Simulation summary

DD-PBE0 on HSE06 geometries gives a F–H defect pair (F_{i}–H_{i}) in GaN (charge +1, spin 1/2, about C1 symmetry, nucleus: Ga with 4 N at 1.89 to 1.94 Å, 1.89 Å from the atom with the most spin) (remark: a lower, rearranged state exists) a quadrupole coupling eQVzz/h of ⁶⁹Ga of 28.2 MHz and a net spin on the atom (in its Voronoi cell) of -0.006 electrons.